First-principles data

[hybrid DFT (HSE06)] Cs2MnF4 (I4/mmm) (remark: not the ground state): energy of formation = -2.9 eV/atom
[DFT-LDA] Sc2Cu2Al2InSn (Cmmm) (remark: doubtful: it includes the strain energy of another functional's geometry): energy of formation = -0.4 eV/atom
[PBEsol+D3] Al4GaAs5 (I-4): energy of formation = -0.4 eV/atom
[DFT (PBEsol)] In7P5As2 (I-4m2): energy of formation = -0.2 eV/atom
[DFT (r2SCAN)] InCdTiCl6 (P312): energy of formation = -1.5 eV/atom
[hybrid DFT (HSE06)] Nb5Sn (Cmmm): energy of formation = -0.2 eV/atom
[hybrid DFT (HSE06)] Ta2Sn2S6TeSe (Cm): energy of formation = -0.7 eV/atom
[DFT (r2SCAN)] InAl4PSb4 (I-4): energy of formation = -0.3 eV/atom
[hybrid DFT (HSE06)] Ga5AlN3As3 (P3m1) (remark: doubtful: it includes the strain energy of another functional's geometry): energy of formation = -0.2 eV/atom
[PET-OMat-S (machine-learned potential)] Ti2Cu6B (Fm-3m): energy of formation = 0.1 eV/atom
[revTPSS] W3MoSe2Te6 (P3m1) (remark: doubtful: it includes the strain energy of another functional's geometry): energy of formation = -0.3 eV/atom
[TM] SrCu2SbF8 (P-1) (remark: doubtful: it includes the strain energy of another functional's geometry): energy of formation = -2.3 eV/atom
[DFT (PBEsol)] Ru2FeNiAl4 (P4mm): energy of formation = -0.6 eV/atom
[PET-OMat-S (machine-learned potential)] Fe4Rh (I4/m): energy of formation = 0.0 eV/atom
[DFT (PBEsol)] Li3GaH6 (C2/m): energy of formation = -0.2 eV/atom
[rev-vdW-DF2] K2CuAgHf2Se6 (Amm2): energy of formation = -1.1 eV/atom
[DFT (r2SCAN)] CuIrNiAl (Pmmm): energy of formation = -0.4 eV/atom
[vdW-DF-C09] NbCrSi3C5 (P3m1) (remark: doubtful: it includes the strain energy of another functional's geometry): energy of formation = 0.1 eV/atom
[DFT (PBEsol)] K2NaNF6 (Fm-3m): energy of formation = -1.6 eV/atom
[DFT (r2SCAN)] Ni3C (P6_322): energy of formation = 0.0 eV/atom; vs experiment: Ni3C (R-3c): formation enthalpy = 9 kcal/mol (298 K, approximate)
[DFT (PBEsol)] Zr4MoN5 (R-3m): energy of formation = -1.6 eV/atom
[MS1] Ba2NiO4 (Fd-3m) (remark: doubtful: it includes the strain energy of another functional's geometry): energy of formation = -1.6 eV/atom
[MACE-MPA-0 (machine-learned potential)] Ti2ZrGeO8 (I-42m): energy of formation = -2.9 eV/atom
[RPA@r2SCAN] Mg3GeO (Pm-3m): energy of formation = -1.2 eV/atom